Formula & System & Functional & Remark & Result \\
\hline
melt-quenched amorphous InGaZnO$_4$ (quench rate 270 K/ps) & O atom (bonded to 3 In and 1 Zn; 2.53 Å from the defect) at an O vacancy holding two H (charge 0; as two H on metals; the missing O was bonded to 2 In and 1 Ga; nearest metals Ga at 1.8 Å, In at 2.3 Å, Zn at 2.8 Å, In at 2.9 Å and Zn at 3.5 Å) & LAK on r²SCAN geometries & such values missed their lab check; a learned potential made the glass; includes a lasting rearrangement of the glass & ¹⁷O QCC (C_Q) -2.16 MHz \\
bare Co(0001) & reaction [C2H3O2]* + MoCl5 → Cl* + [C2H3O2]MoCl4* at a full inhibitor layer of acetic acid (bound by AcOH → C2H3O2* + ½ H2; 6.8 per nm²), 1.47 nm² cell & r²SCAN+rVV10 & not checked against measurements; an unconfirmed saddle; the adsorbed precursor is ionized, so this holds only at about one per cell & activation energy from the adsorbed state 1.82 eV \\
bare Mo(110) & C atom (in CO; bonded to O, and to 3 Mo of the surface; one of 2 alike) of the adsorbed product of the step Co(C5H5)(CO)* → Co(C5H5)* + CO* (earlier: CoCp(CO)2 dissociates at its bond to CO), coverage 0.89 per nm² & RPBE ΔSCF on r²SCAN+rVV10 geometries & not checked against measurements; the product may have lower forms & shift in carbon 1s binding energy from that of carbon bonded to oxygen and cobalt in dicarbonyl(cyclopentadienyl)cobalt vapour, once the work function of the surface without the adsorbate is added -3.56 eV \\
gaseous Rh(MeCp) & - & PW6B95-D3(BJ)//ωB97X-D3(BJ) & the singlet is spin-contaminated, so the true gap may be twice this & spin-state splitting (singlet minus triplet) 24.5 kJ/mol \\
CH$_2$CHCHCHCHCH(a) → CH$_2$CHCHCCHCH(a) + H(a) on the Cu(111) facet & - & rev-vdW-DF2 & - & d(C–H) at the transition state for the bond being cleaved 1.78 Å; imaginary frequency of the transition state (magnitude, rigid slab) 1051 cm⁻¹; q$_{Bader}$(ads) at the TS -0.89 e; zero-point energy correction to the forward activation energy -0.18 eV \\
tetragonal (P42/nmc) ZrO2 with Ce on 3.12% of the cation sites & stress-free, one quasi-random Zr31CeO64 cell & LDA & the same calculation in r2SCAN+rVV10 missed its lab check & average low-frequency dielectric constant at constant strain 39.7; minimum principal static dielectric constant (clamped, constant strain) 20.9; intermediate principal value of the clamped static dielectric tensor 48.8; greatest principal value of the static relative permittivity tensor at zero strain change 49.4 \\
reaction MoO$_2$Cl$_2$(AsH$_3$)(g) + e⁻ → MoO$_2$Cl(AsH$_3$)⁻(g) + Cl(g) & - & ωB97M-V//ωB97X-D3(BJ) & not checked against measurements; a ground state's spin is unsure & thermochemical onset at 0 K 1.39 eV \\
HfO$_2$ in the tetragonal P42/nmc structure with Ca replacing 3.12% of the cations, charge-balanced by vacancies on 1.56% of the O sites & on a (111) polar-phase template at -3% epitaxial strain, in its own energetically favored orientation, one Hf$_{31}$CaO$_{63}$ quasirandom configuration & PBEsol & not checked against measurements; the tetragonal cell is distorted, and is tetragonal only on average & short lattice constant of the pseudocubic cell 5.111 Å; intermediate-length cell edge in the pseudocubic setting 5.114 Å; longest pseudocubic lattice parameter 5.245 Å \\